a-SiO₂ (4.1 OH/nm²), MoO2Cl2 adsorbed on a full inhibitor layer of butanoic acid (bound by nPrCOOH + OH* → C4H7O2* + H2O; 3.4 per nm²), less one molecule per cell,, simulation cell cross-section 1.45 nm² | transition-state theory on HSE06-D3(BJ)//r2SCAN+rVV10 (remark: not checked against measurements; one patch of a glass that a learned potential made; the slab has a lower form; with estimated vibrations) | Arrhenius activation energy of molecular desorption (400 °C): 0.78 eV | log10 of the rate constant of molecular desorption in s⁻¹ (250 °C): 10.4 | log10 of the rate constant of molecular desorption in s⁻¹ (400 °C): 12.1 | log10 of the rate constant of molecular desorption in s⁻¹ (550 °C): 13.2
bare Ru(0001), MoCl5 adsorbed on a full inhibitor layer of aniline (bound by aniline → C6H6N* + ½ H2; 1.9 per nm²), less one molecule per cell,, 1.57 nm² cell | transition-state theory on optB88-vdW//r2SCAN+rVV10 (remark: not checked against measurements; with estimated vibrations) | Arrhenius activation energy of molecular desorption (400 °C): 5.30 eV | log10 of the rate constant of molecular desorption in s⁻¹ (250 °C): -32.5 | log10 of the rate constant of molecular desorption in s⁻¹ (400 °C): -21.1 | log10 of the rate constant of molecular desorption in s⁻¹ (550 °C): -13.8
amorphous Si₃N₄ surface with 4.3 NH₂ nm⁻² and 4.3 NH nm⁻², octylphosphonic acid adsorbed, simulation cell cross-section 2.33 nm² | transition-state theory on optB88-vdW//r2SCAN+rVV10 (remark: not checked against measurements; one patch of a glass that a learned potential made; the slab has a lower form) | Arrhenius activation energy of molecular desorption (250 °C): 2.02 eV | log10 of the rate constant of molecular desorption in s⁻¹ (150 °C): -2.0 | log10 of the rate constant of molecular desorption in s⁻¹ (250 °C): 2.6 | log10 of the rate constant of molecular desorption in s⁻¹ (350 °C): 5.7 | log10 of the rate constant of molecular desorption in s⁻¹ (450 °C): 7.9
a-Al₂O₃ (7.2 OH/nm²), butanal adsorbed, simulation cell cross-section 1.11 nm² | transition-state theory on HSE06-D3(BJ)//r2SCAN+rVV10 (remark: not checked against measurements; includes a surface proton's move; one patch of a glass that a learned potential made; the slab has a lower form) | Arrhenius activation energy of molecular desorption (250 °C): 1.03 eV | log10 of the rate constant of molecular desorption in s⁻¹ (150 °C): 5.7 | log10 of the rate constant of molecular desorption in s⁻¹ (250 °C): 8.1 | log10 of the rate constant of molecular desorption in s⁻¹ (350 °C): 9.7 | log10 of the rate constant of molecular desorption in s⁻¹ (450 °C): 10.8
clean W(110) surface, tetrakis(dimethylamido)hafnium adsorbed on a full inhibitor layer of trimethoxy(phenyl)silane (bound by SiPh(OMe)3 → SiC9H13O3* + ½ H2; 1.3 per nm²), simulation cell cross-section 1.48 nm² | transition-state theory on rev-vdW-DF2//r2SCAN+rVV10 (remark: not checked against measurements; with estimated vibrations) | Arrhenius activation energy of molecular desorption (250 °C): 0.82 eV | log10 of the rate constant of molecular desorption in s⁻¹ (150 °C): 9.3 | log10 of the rate constant of molecular desorption in s⁻¹ (250 °C): 11.2 | log10 of the rate constant of molecular desorption in s⁻¹ (350 °C): 12.4